CuRh$_{2}$O$_{4}$ (Fd$\bar{3}$m, No. 227), point defect F$_{O}$, substituted fraction x = 1/16 by vdW-DF → net μ$_{spin}$ per cell 1.492 μB, highest spin moment of any atom 0.160 μB
SrYGa (P4/nmm, No. 129), neutral point defect Y$_{Ga}$, 24-atom supercell by HSE06 → near-Fermi-level density of states (DOS, window half-width ≈ 0.4 eV) 0.526 states/eV per atom
Rb2TaF2Br4 (C2/m), Se substituting for Br (site 2 of 2), 1 in 16 by r2SCAN+SOC (remark: doubtful: it includes the strain energy of another functional's geometry) → substitutional energy 0.30 eV
Sr2Mg2SiGe (P4mm) by MVS → near-Fermi-level density of states (DOS, window half-width ≈ 0.4 eV) 0.048 states/eV per atom
Co$_{5}$Ge (Cmmm, No. 65), neutral point defect V$_{Co}$ (site 1 of 3), in the cobalt-rich limit, using a cell of 36 atoms by r2SCAN → formation energy 0.77 eV
MnP-type platinum monosilicide, point defect Pd$_{Pt}$, 25% Pd doping by r2SCAN → near-Fermi-level density of states (DOS, window half-width ≈ 0.4 eV) 0.245 states/eV per atom
Cd4SeTe3 (Amm2) by PBEsol → ΔH$_{f}$ -0.41 eV atom⁻¹
HfSnPtSe$_{6}$ (R3, No. 146), two-dimensional structure, 2 monolayers by HISS → calculated lowest direct bandgap 2.260 eV, m$_{h}$* (harmonic average over directions) 0.345 m_0
LaY$_{2}$In$_{9}$ (P4/mmm, No. 123), point defect Zr$_{Y}$, substituted fraction x = 1/4 by r2SCAN → near-Fermi-level density of states (DOS, window half-width ≈ 0.4 eV) 0.415 states/eV per atom
LaZrNi$_{4}$Ga$_{2}$ (P$\bar{6}$m2, No. 187) by PBEsol → near-Fermi-level density of states (DOS, window half-width ≈ 0.4 eV) 0.689 states/eV per atom
LiZnCl3 (Cmc21) by r2SCAN+D3(BJ) → CBM effective mass 0.48 m_0
B2 CaHg, (110) facet, 15.8 Å slab by CHGNet 0.3.0 (machine-learned potential) → specific surface energy 0.33 J m⁻²